a single Co adatom on Ru(0001) with Pd in a quarter of its top layer
functional: RPBE
remark: the same calculation in r2SCAN+rVV10 missed its lab check on metal adatoms; the added element's arrangement is assumed
adatom adsorption energy, E_ads = E(slab+atom) − E(slab) − E(atom): -3.592 eV

a single Co adatom on Cu(100) with a quarter monolayer of N
functional: r²SCAN+rVV10
remark: this method missed its lab check on metal adatoms; the adatom is metastable, as it's lower once it enters or rearranges the surface; the added element's arrangement is assumed
adatom adsorption energy, E_ads = E(slab+atom) − E(slab) − E(atom): -3.188 eV

lone N ad-atom on Pt(100)
functional: PBEsol
remark: not checked against measurements
adatom adsorption energy, E_ads = E(slab+atom) − E(slab) − E(atom): -5.266 eV

lone Re ad-atom on Au(111)
functional: RPBE
remark: the same calculation in r2SCAN+rVV10 missed its lab check on metal adatoms
adatom adsorption energy, E_ads = E(slab+atom) − E(slab) − E(atom): -2.234 eV

lone Os ad-atom on Hf(0001)
functional: PBEsol
remark: the same calculation in r2SCAN+rVV10 missed its lab check on metal adatoms
adatom adsorption energy, E_ads = E(slab+atom) − E(slab) − E(atom): -8.797 eV

a single F adatom on monolayer WS2
functional: PBEsol
remark: not checked against measurements
adatom adsorption energy, E_ads = E(slab+atom) − E(slab) − E(atom): -1.829 eV

single Ru adatom on monolayer h-BN under 3% of biaxial tension
functional: rev-vdW-DF2
remark: the same calculation in r2SCAN+rVV10 missed its lab check on metal adatoms
adatom adsorption energy, E_ads = E(slab+atom) − E(slab) − E(atom): -1.462 eV

individual silver atom adsorbed on the (111) surface of iridium under an equibiaxial compressive strain of 3%
functional: r²SCAN+rVV10
remark: this method missed its lab check on metal adatoms
adatom adsorption energy, E_ads = E(slab+atom) − E(slab) − E(atom): -2.886 eV

a single Rh adatom on Si(100)-(2×1), with one H on each dimer atom
functional: rev-vdW-DF2
remark: the same calculation in r2SCAN+rVV10 missed its lab check on metal adatoms; the adatom is metastable, as it's lower once it enters or rearranges the surface; it lies within the top layers, so is no ordinary adatom
adatom adsorption energy, E_ads = E(slab+atom) − E(slab) − E(atom): -4.853 eV

a single W adatom on Al(111) with Zr in a quarter of its top layer
functional: r²SCAN+rVV10
remark: this method missed its lab check on metal adatoms; the adatom is only metastable, as it can enter the surface; the adatom is metastable, as it's lower once it enters or rearranges the surface; functionals disagree on its spin; the added element's arrangement is assumed
adatom adsorption energy, E_ads = E(slab+atom) − E(slab) − E(atom): -3.380 eV

single Co adatom on Ge-substituted Mo(110) (Ge in 1/4 of the top layer)
functional: PBEsol
remark: the same calculation in r2SCAN+rVV10 missed its lab check on metal adatoms; the added element's arrangement is assumed
adatom adsorption energy, E_ads = E(slab+atom) − E(slab) − E(atom): -4.732 eV